First-principles data

Within HSE06 on r2SCAN geometries, an In atom (bonded to 6 O at 2.08 to 2.41 Å) in a-InGaZnO (In:Ga:Zn = 5:1:3) (defect-free, melt-quenched sample 1) (remark: such values missed their lab check, which had only other elements; a learned potential made the glass) is found to have a ¹¹⁵In nuclear quadrupole coupling constant (C_Q) of 284 MHz.
An In atom (neighbours O at 2.07, 2.07, 2.11 and 2.20 Å; nearest metal Ga at 3.21 Å; 2.62 Å from the defect) at an O vacancy (charge +2; the missing O was bonded to 3 In; nearest metals In at 2.4 Å, In at 2.6 Å, In at 2.9 Å, Zn at 3.1 Å and In at 4.0 Å) in low-density non-crystalline InGaZnO4 (mass density 4.75 g/cm³) was studied in LAK on r2SCAN geometries (remark: such values missed their lab check, which had only other elements; a learned potential made the glass), where its ¹¹⁵In nuclear quadrupole coupling constant (C_Q) equals 382 MHz and its electric-field-gradient (EFG) asymmetry η equals 0.70.
Within HSE06 on r2SCAN geometries, an In atom (bonded to 5 O at 2.02 to 2.46 Å) in amorphous In-Ga-Zn oxide (In:Ga:Zn = 2:2:1) (defect-free, quenched sample 5) (remark: such values missed their lab check, which had only other elements; a learned potential made the glass; the sign means little, as η is near 1) is found to have a ¹¹⁵In nuclear quadrupole coupling constant (C_Q) of -225 MHz.
An In atom (bonded to 6 O at 2.11 to 2.43 Å) in a-InGaZnO (In:Ga:Zn = 2:1:1) (defect-free, melt-quenched sample 7) was studied in r2SCAN with semicore states (remark: such values missed their lab check, which had only other elements; a learned potential made the glass), where its ¹¹⁵In nuclear quadrupole coupling constant (C_Q) equals -148 MHz.
An In atom (bonded to 5 O and 1 H; to 6 O without the defect; 2.25 Å from the defect) at an O vacancy holding one H (charge -1; as H on metal; the missing O was bonded to 3 In and 1 Ga; nearest metals Ga at 1.6 Å, In at 2.3 Å, In at 2.6 Å, In at 3.0 Å and In at 3.6 Å) in amorphous In-Ga oxide (In:Ga = 3:1) was studied in r²SCAN (remark: such values missed their lab check, which had only other elements; a learned potential made the glass; it may ionize in a larger cell; metals trap two of the electrons, and in HSE06 such forms are almost never as stable as charge +1), where its ¹¹⁵In nuclear quadrupole coupling constant (C_Q) equals -291 MHz and its electric-field-gradient (EFG) asymmetry η equals 0.60.
An In atom (bonded to 5 O; to 6 O without the defect; 2.19 Å from the defect) at an O vacancy (charge 0; the missing O was bonded to 4 In; nearest metals In at 1.6 Å, In at 2.0 Å, In at 2.2 Å, In at 2.6 Å and Ga at 3.7 Å) in amorphous In-Ga-Zn oxide (In:Ga:Zn = 4:1:1) was studied in LAK on r2SCAN geometries (remark: such values missed their lab check, which had only other elements; a learned potential made the glass; it may ionize in a larger cell), where its ¹¹⁵In nuclear quadrupole coupling constant (C_Q) equals 90 MHz.
Within HSE06 on r2SCAN geometries, an In atom (bonded to 6 O at 2.07 to 2.33 Å) in a-In-Zn-O (cation ratio In:Zn = 5:1) (defect-free, melt-quenched sample 1) (remark: such values missed their lab check, which had only other elements; a learned potential made the glass) is found to have a ¹¹⁵In nuclear quadrupole coupling constant (C_Q) of 351 MHz.
An In atom (bonded to 6 O; 2.55 Å from the defect) at an O vacancy holding one H (charge -1; as H on metal; the missing O was bonded to 4 In; nearest metals In at 1.9 Å, In at 2.1 Å, In at 2.3 Å, In at 2.6 Å and Zn at 3.1 Å) in amorphous In-Zn oxide (In:Zn = 1:1) was studied in HSE06 on r2SCAN geometries (remark: such values missed their lab check, which had only other elements; a learned potential made the glass; it may ionize in a larger cell; metals trap two of the electrons, and in HSE06 such forms are almost never as stable as charge +1; the sign means little, as η is near 1), where its ¹¹⁵In nuclear quadrupole coupling constant (C_Q) equals -290 MHz.
An In atom (with a share of the trapped electrons; neighbours O at 2.14, 2.18, 2.22, 2.23 and 2.40 Å; nearest metal Ga at 3.06 Å; 1.94 Å from the defect) at an O vacancy (charge 0; the missing O was bonded to 2 In, 1 Ga and 1 Zn; nearest metals Ga at 1.5 Å, In at 1.9 Å, Zn at 2.0 Å, In at 2.6 Å and Ga at 3.0 Å) in a-InGaZnO (In:Ga:Zn = 3:1:2) was studied in LAK on r2SCAN geometries (remark: such values missed their lab check, which had only other elements; a learned potential made the glass), where its ¹¹⁵In nuclear quadrupole coupling constant (C_Q) equals 152 MHz and its electric-field-gradient (EFG) asymmetry η equals 0.17.
Within HSE06 on r2SCAN geometries, an In atom (bonded to 5 O; 2.16 Å from the defect) at an O vacancy (charge +2; the missing O was bonded to 3 In and 1 Ga; nearest metals Ga at 2.1 Å, In at 2.2 Å, In at 2.6 Å, In at 2.6 Å and Ga at 3.3 Å) in a-In-Ga-O (cation ratio In:Ga = 2:1) (remark: such values missed their lab check, which had only other elements; a learned potential made the glass) is found to have a ¹¹⁵In nuclear quadrupole coupling constant (C_Q) of 218 MHz.
An In atom (bonded to 5 O at 2.09 to 2.24 Å) in a-In-Zn-O (cation ratio In:Zn = 2:1) (defect-free, melt-quenched sample 2) was studied in LAK on r2SCAN geometries (remark: such values missed their lab check, which had only other elements; a learned potential made the glass; the sign means little, as η is near 1), where its ¹¹⁵In nuclear quadrupole coupling constant (C_Q) equals -85 MHz.
Within LAK on r2SCAN geometries, an In atom (bonded to 5 O; to 6 O without the defect; 2.52 Å from the defect) at an O vacancy (charge +2; the missing O was bonded to 1 In, 2 Ga and 1 Zn; nearest metals Ga at 2.4 Å, Zn at 2.5 Å, In at 2.5 Å, Ga at 2.8 Å and Ga at 3.6 Å) in amorphous In-Ga-Zn oxide (In:Ga:Zn = 1:2:1) (remark: such values missed their lab check, which had only other elements; a learned potential made the glass) is found to have a ¹¹⁵In nuclear quadrupole coupling constant (C_Q) of 264 MHz.
An In atom (bonded to 5 O; to 6 O without the defect; 2.24 Å from the defect) at an O vacancy (charge +2; the missing O was bonded to 2 In and 2 Zn; nearest metals In at 2.2 Å, Zn at 2.3 Å, Zn at 2.4 Å, In at 2.5 Å and In at 3.4 Å) in a-InGaZnO (In:Ga:Zn = 4:2:3) was studied in LAK on r2SCAN geometries (remark: such values missed their lab check, which had only other elements; a learned potential made the glass), where its ¹¹⁵In nuclear quadrupole coupling constant (C_Q) equals -251 MHz.
Within LAK on r2SCAN geometries, an In atom (bonded to 6 O; 3.20 Å from the defect) at an O vacancy holding one H (charge +1; as H on metal; the missing O was bonded to 2 Ga and 1 Zn; nearest metals Ga at 1.8 Å, Zn at 2.1 Å, Ga at 2.3 Å, Zn at 2.9 Å and In at 3.2 Å) in a-InGaZnO (In:Ga:Zn = 2:1:2) (remark: such values missed their lab check, which had only other elements; a learned potential made the glass) is found to have a ¹¹⁵In nuclear quadrupole coupling constant (C_Q) of -265 MHz.
Within HSE06 on r2SCAN geometries, an In atom (bonded to 6 O; 2.64 Å from the defect) at interstitial H (charge -1; as a hydroxyl; nearest metals In at 2.6 Å, In at 2.7 Å, In at 2.8 Å, In at 2.9 Å and In at 3.0 Å) in In2O3 in the amorphous phase (remark: such values missed their lab check, which had only other elements; a learned potential made the glass; metals trap two of the electrons, and in HSE06 such forms are almost never as stable as charge +1; includes a lasting rearrangement of the glass) is found to have a ¹¹⁵In nuclear quadrupole coupling constant (C_Q) of 182 MHz.
An In atom (bonded to 6 O at 2.10 to 2.36 Å) (the higher in coupling of 2 such) in a-In-Ga-O (cation ratio In:Ga = 1:1) (defect-free, melt-quenched sample 3) was studied in LAK on r2SCAN geometries (remark: such values missed their lab check, which had only other elements; a learned potential made the glass), where its ¹¹⁵In nuclear quadrupole coupling constant (C_Q) equals 158 MHz.
Within LAK on r2SCAN geometries, an In atom (bonded to 4 O and 1 H; to 5 O without the defect; 1.99 Å from the defect) at interstitial H (charge -1; as H on metal; nearest metals In at 1.9 Å, In at 2.0 Å, In at 2.7 Å, Zn at 2.9 Å and In at 3.2 Å) in a-InGaZnO (In:Ga:Zn = 3:1:1) (remark: such values missed their lab check, which had only other elements; a learned potential made the glass; usually not the lowest form at this charge; includes a lasting rearrangement of the glass; the sign means little, as η is near 1) is found to have a ¹¹⁵In nuclear quadrupole coupling constant (C_Q) of -215 MHz.
An In atom (bonded to 5 O at 2.03 to 2.24 Å) in a-In-Zn-O (cation ratio In:Zn = 1:3) (defect-free, melt-quenched sample 3) was studied in r²SCAN (remark: such values missed their lab check, which had only other elements; a learned potential made the glass), where its ¹¹⁵In nuclear quadrupole coupling constant (C_Q) equals 112 MHz and its electric-field-gradient (EFG) asymmetry η equals 0.47.